{"formula": "ZrWN2", "sg": "P-6m2", "xc": "r²SCAN", "density of states within about 0.2 eV of the Fermi level [states/eV per atom]": 0.379, "mean Fermi velocity [10⁵ m/s]": 5.942}
{"formula": "AlInNi2Pt2Ti2", "sg": "P-4m2", "case": "uniaxial [001] strain of +0.5%", "xc": "rev-vdW-DF2", "density of states within about 0.2 eV of the Fermi level [states/eV per atom]": 0.816}
{"formula": "AuPd4La", "sg": "Cmmm", "xc": "LDA (VWN)", "density of states within about 0.2 eV of the Fermi level [states/eV per atom]": 0.561}
{"formula": "Pd2MgCa2", "sg": "Immm", "case": "(001) biaxial strain, ε = +1.6%", "xc": "LDA", "density of states within about 0.2 eV of the Fermi level [states/eV per atom]": 0.412, "energy relative to the unstrained cell [meV/atom]": 4.749, "mean in-plane stress, positive in tension [GPa]": 2.144}
{"formula": "TiTa2NbC4", "sg": "P4/mmm", "xc": "HSEsol", "remark": "doubtful", "density of states within about 0.2 eV of the Fermi level [states/eV per atom]": 0.272}
{"formula": "Ga2CuPdHf", "sg": "I-4m2", "xc": "BEEF-vdW", "density of states within about 0.2 eV of the Fermi level [states/eV per atom]": 0.670}
{"formula": "AlInTiHf", "sg": "P4mm", "xc": "PBEsol", "density of states within about 0.2 eV of the Fermi level [states/eV per atom]": 0.833, "mean Fermi velocity [10⁵ m/s]": 3.212, "shear modulus (Hill average) [GPa]": 62.49, "Young's modulus (Hill average) [GPa]": 158.1, "elastic constant C11 [GPa]": 196.2, "elastic constant C12 [GPa]": 71.16}
{"formula": "PbSi3", "sg": "C2/m", "case": "using the GeSi3 cell parameters", "xc": "LDA", "density of states within about 0.2 eV of the Fermi level [states/eV per atom]": 0.156}